{"formula": "the reaction CH3CC* → CH2CC* + H* on Ru(10-11)", "xc": "optB88-vdW//rev-vdW-DF2", "remark": "not checked against measurements", "ΔE_rxn (species adsorbed separately) [eV]": 0.02}
{"formula": "gaseous TiCpCl3⁺", "case": "doublet, cation of: trichloro(cyclopentadienyl)titanium", "xc": "ωB97X-D3(BJ)", "minimum center–ligand bond length r(Ti–C) [Å]": 2.420, "longest center-to-ligand Ti–C distance [Å]": 2.475, "minimum center–ligand bond length r(Ti–Cl) [Å]": 2.147, "longest center-to-ligand Ti–Cl distance [Å]": 2.156, "minimum Cl-Ti-Cl angle [degrees]": 105, "maximum bond angle θ(Cl-Ti-Cl) [degrees]": 108}